DFT results

## AlIr in Pm-3m, La at the Ir position
DFT (r2SCAN) results
partial charge on lanthanum from Bader analysis: 0.90 e
atomic magnetic moment of lanthanum: 0 Bohr magnetons
defect relaxation volume: 21.4 Å³
minimum La-Al distance: 2.80 Å
minimum La-Ir distance: 2.99 Å

## hexagonal La2O3, Si-N pair (Si_La–N_O), charge +2, on the O site with 4 La at 2.37 to 2.45 Å
DFT (r2SCAN) results
2-atom average of the La net atomic charge (Bader) at 3.3 Å from the defect center: 2.10 e
net Bader charge of one lanthanum atom located 3.4 Å from the centre of the defect: 2.08 e
net Bader charge of one oxygen atom located 3.5 Å from the centre of the defect: -1.37 e
net Bader charge of one oxygen atom located 3.6 Å from the centre of the defect: -1.38 e
net Bader charge of one oxygen atom located 3.7 Å from the centre of the defect: -1.44 e
net Bader charge of one lanthanum atom located 3.8 Å from the centre of the defect: 2.11 e

## an extra La atom in amorphous silicon oxycarbide with 9% C and no H, charge +1, mean over cells
DFT (r2SCAN) results
remark: the glass is a bond-switching model; a saddle is unconfirmed; charge or spin leaves the guest in some cells
Bader charge of lanthanum (La) at the saddle point of the diffusion hop: 1.97 e
host strain energy at the saddle point of the hop: 5.65 eV